Compound  Case  Method  Remark  Result
amorphous 1:3:6 indium-gallium-zinc oxide  Zn atom (bonded to 4 O; to 5 O without the defect; 3.13 Å from the defect) at interstitial H (charge +1; as a hydroxyl; nearest metals Ga at 2.4 Å, Zn at 2.6 Å, Zn at 2.6 Å, Ga at 2.8 Å and Zn at 3.1 Å)  LAK on r2SCAN geometries  such values missed their lab check; a learned potential made the glass  zinc-67 quadrupolar coupling C_Q 15.4 MHz
InGaZnO4 quenched into the amorphous state at 3 K ps⁻¹  Zn atom (neighbours O at 1.96, 2.02 and 2.03 Å; H at 1.61 Å; nearest metal Zn at 2.65 Å; 1.61 Å from the defect) at an O vacancy with one H 2.1 Å away (charge -1; as H on metal; the missing O was bonded to 2 In, 1 Ga and 1 Zn; the metals nearest to the vacant site are In at 1.3 Å, In at 2.1 Å, Ga at 2.3 Å, Zn at 2.7 Å and Ga at 3.4 Å)  HSE06 on r2SCAN geometries  such values missed their lab check; a learned potential made the glass; metals trap two of the electrons, and in HSE06 such forms are almost never as stable as charge +1  zinc-67 quadrupolar coupling C_Q -14.9 MHz; EFG asymmetry parameter η 0.22
amorphous In-Zn-O with In:Zn = 1:2  Zn atom (bonded to 4 O; 3.99 Å from the defect) at an O vacancy with one H 2.6 Å away (charge -1; as H on metal; the missing O was bonded to 2 In and 1 Zn; the metals nearest to the vacant site are Zn at 1.7 Å, In at 1.7 Å, In at 1.9 Å, In at 3.2 Å and Zn at 3.7 Å)  LAK on r2SCAN geometries  such values missed their lab check; a learned potential made the glass; metals trap two of the electrons, and in HSE06 such forms are almost never as stable as charge +1  zinc-67 quadrupolar coupling C_Q 18.5 MHz
amorphous Ga-Zn oxide (Ga:Zn = 1:5)  Zn atom (with a share of the trapped electrons; neighbours O at 1.92 and 2.07 Å; nearest metal Zn at 2.42 Å; 2.49 Å from the defect) at interstitial H (charge -1; as a hydroxyl; nearest metals Zn at 2.5 Å, Zn at 2.5 Å, Zn at 2.6 Å, Zn at 2.6 Å and Zn at 2.9 Å)  HSE06 on r2SCAN geometries  such values missed their lab check; a learned potential made the glass; it may ionize in a larger cell; metals trap two of the electrons, and in HSE06 such forms are almost never as stable as charge +1; includes a lasting rearrangement of the glass  zinc-67 quadrupolar coupling C_Q 38.0 MHz; EFG asymmetry parameter η 0.64
amorphous In-Zn-O with In:Zn = 1:3  Zn atom (bonded to 3 O at 1.85 to 1.91 Å), defect-free, quenched sample 6  r2SCAN  such values missed their lab check; a learned potential made the glass  zinc-67 quadrupolar coupling C_Q 54.7 MHz; EFG asymmetry parameter η 0.35
amorphous 2:1:3 indium-gallium-zinc oxide  Zn atom (bonded to 4 O; 3.84 Å from the defect) at an O vacancy holding one H (charge -1; as H on metal; the missing O was bonded to 2 In and 2 Zn; nearest metals Zn at 1.7 Å, In at 1.8 Å, Zn at 2.0 Å, In at 2.4 Å and In at 3.5 Å)  r2SCAN  such values missed their lab check; a learned potential made the glass; it may ionize in a larger cell; metals trap two of the electrons, and in HSE06 such forms are almost never as stable as charge +1  zinc-67 quadrupolar coupling C_Q 15.8 MHz; EFG asymmetry parameter η 0.73
amorphous Ga-Zn-O with Ga:Zn = 1:1  Zn atom (bonded to 4 O; 3.47 Å from the defect) at an O vacancy (charge 0; the missing O was bonded to 2 Ga and 1 Zn; nearest metals Zn at 1.5 Å, Ga at 1.6 Å, Ga at 2.5 Å, Zn at 3.0 Å and Ga at 3.3 Å)  r2SCAN  such values missed their lab check; a learned potential made the glass  zinc-67 quadrupolar coupling C_Q 10.4 MHz; EFG asymmetry parameter η 0.86
amorphous 1:4:1 indium-gallium-zinc oxide  Zn atom (bonded to 4 O; to 5 O without the defect; 2.21 Å from the defect) at an O vacancy holding one H (charge +1; as H on metal; the missing O was bonded to 1 In, 1 Ga and 1 Zn; nearest metals Ga at 1.9 Å, In at 2.2 Å, Zn at 2.2 Å, Ga at 3.4 Å and Ga at 3.6 Å)  HSE06 on r2SCAN geometries  such values missed their lab check; a learned potential made the glass  zinc-67 quadrupolar coupling C_Q -9.9 MHz
amorphous In-Zn-O with In:Zn = 1:5  Zn atom (bonded to 4 O; 3.14 Å from the defect) at an O vacancy holding two H (charge +2; as one H on metal and a hydroxyl; the missing O was bonded to 4 Zn; nearest metals Zn at 1.9 Å, Zn at 2.0 Å, Zn at 2.2 Å, Zn at 2.4 Å and Zn at 2.7 Å)  r2SCAN  such values missed their lab check; a learned potential made the glass  zinc-67 quadrupolar coupling C_Q 22.2 MHz; EFG asymmetry parameter η 0.67
amorphous In-Zn-O with In:Zn = 1:1  Zn atom (bonded to 4 O; 3.83 Å from the defect) at interstitial H (charge +1; as a hydroxyl; nearest metals In at 2.6 Å, In at 2.7 Å, In at 2.8 Å, Zn at 3.0 Å and In at 3.1 Å)  HSE06 on r2SCAN geometries  such values missed their lab check; a learned potential made the glass  zinc-67 quadrupolar coupling C_Q -27.3 MHz
amorphous 3:1:1 indium-gallium-zinc oxide  Zn atom (bonded to 4 O; 3.02 Å from the defect) at interstitial H (charge -1; as H on metal; nearest metals Zn at 1.6 Å, In at 1.9 Å, In at 2.3 Å, Zn at 3.0 Å and Zn at 3.5 Å)  HSE06 on r2SCAN geometries  such values missed their lab check; a learned potential made the glass; usually not the lowest form at this charge  zinc-67 quadrupolar coupling C_Q -13.5 MHz
amorphous 1:2:1 indium-gallium-zinc oxide  Zn atom (bonded to 4 O at 1.93 to 1.98 Å) (the higher in coupling of 2 such), defect-free, quenched sample 7  r2SCAN  such values missed their lab check; a learned potential made the glass  zinc-67 quadrupolar coupling C_Q 10.3 MHz; EFG asymmetry parameter η 0.58
amorphous 1:1:4 indium-gallium-zinc oxide  Zn atom (bonded to 4 O at 1.86 to 2.12 Å), defect-free, quenched sample 6  HSE06 on r2SCAN geometries  such values missed their lab check; a learned potential made the glass  zinc-67 quadrupolar coupling C_Q -28.6 MHz
amorphous Ga-Zn-O with Ga:Zn = 2:1  Zn atom (bonded to 4 O; 2.45 Å from the defect) at interstitial H (charge -1; as a hydroxyl; nearest metals Ga at 2.4 Å, Zn at 2.4 Å, Zn at 2.5 Å, Ga at 3.0 Å and Ga at 3.4 Å)  HSE06 on r2SCAN geometries  such values missed their lab check; a learned potential made the glass; metals trap two of the electrons; includes a lasting rearrangement of the glass  zinc-67 quadrupolar coupling C_Q 23.6 MHz
amorphous 5:1:6 indium-gallium-zinc oxide  Zn atom (bonded to 4 O; 3.40 Å from the defect) at an O vacancy holding one H (charge -1; as H on metal; the missing O was bonded to 3 In and 1 Ga; nearest metals In at 2.2 Å, In at 2.6 Å, Ga at 2.7 Å, In at 2.8 Å and In at 3.3 Å)  r2SCAN  such values missed their lab check; a learned potential made the glass; it may ionize in a larger cell; metals trap two of the electrons, and in HSE06 such forms are almost never as stable as charge +1  zinc-67 quadrupolar coupling C_Q -22.8 MHz; EFG asymmetry parameter η 0.62
amorphous 2:3:1 indium-gallium-zinc oxide  Zn atom (bonded to 3 O; 3.44 Å from the defect) at an O vacancy with one H 2.5 Å away (charge -1; as H on metal; the missing O was bonded to 2 Ga and 1 Zn; the metals nearest to the vacant site are Ga at 1.4 Å, Zn at 1.6 Å, Ga at 2.9 Å, Ga at 3.4 Å and Zn at 3.4 Å)  HSE06 on r2SCAN geometries  such values missed their lab check; a learned potential made the glass; metals trap two of the electrons, and in HSE06 such forms are almost never as stable as charge +1  zinc-67 quadrupolar coupling C_Q 58.9 MHz